crystal  case  theory  remark  result
clean Ta(110)  surface Ta atom (bonded to 10 Ta, and to O and 2 C of the adsorbate; 0.1 Å above the adsorbate-free surface's top heavy atom) beside intact adsorbed acetylacetone (enol), adsorbed at a surface density of 0.81 × 10¹⁴ per cm²  r2SCAN on r2SCAN+rVV10 geometries  -  Bader charge of Ta (ground state) 0.58 e; Bader charge of Ta (with the core hole, counting its charge) -0.14 e
hydroxylated monoclinic ZrO2(-111), with 4.5 bridging OH per nm²  Ta atom (bonded to 5 N, and to O of the surface) of intact adsorbed Ta(NMe2)5, coverage 0.75 per nm²  r2SCAN on r2SCAN+rVV10 geometries  at best metastable, as a reacted form is lower; a bond of the surface opens  Bader charge of Ta (ground state) 2.67 e; Bader charge of Ta (with the core hole, counting its charge) 2.38 e; adsorbate's gain of Bader electrons with the core hole (which overstates the charge transfer) 0.16